First-principles data

When Co2Ru4Ni6Cu3 (space group C2/m) is calculated with r2SCAN meta-GGA, the magnetic moment per atom is 0.47 μB/atom.
We ran SevenNet-0 (machine-learned potential) on Pd3MnLa2P4 (space group P-4m2, No. 115) (remark: not the ground state) and found that its bulk elastic modulus is 88 GPa.
When ZnCa2Te3 (space group Immm, No. 71) is calculated with DFT (PBEsol), the E_f is -1.06 eV atom⁻¹.
We ran WC on Ni3Te4 (space group R-3m, No. 166) (at 5 gigapascals) and found that its density of states N(E) averaged over approximately E_F ± 0.2 eV is 0.708 states/eV per atom.